{"compound": "Mg15Ni14O32", "space_group": "R32, no. 155", "system": "temperature: 900", "method": "r²SCAN+U", "Γ_4ph/Γ_total of heat-carrying phonons at 900 K (r2SCAN+U, BTE) [%]": 7.4, "mean free path at which the normalized cumulative κ_ph reaches 0.5 at 900 K in r²SCAN+U BTE calculations [nm]": 23.9}